Compound & Space group & Case & Theory & Computed Eg [eV] \\
\hline
ordered PbSn2S1.5Se1.5(110) surface & #10 & thickness t = 3.6 Å & HSEsol & 1.01 \\
Zr4AsSe3S2 & #12 & - & hybrid DFT (HSE06) & 0.00 \\